Computed values

cubic GdLaPd$_{4}$ (F$\bar{4}$3m), -1% biaxial strain in the (001) plane / DFT (PBEsol) (remark: doubtful) / N(E) within ~0.2 eV of E$_{F}$ 0.450 states/eV per atom / spin polarization near the Fermi level -28.03 %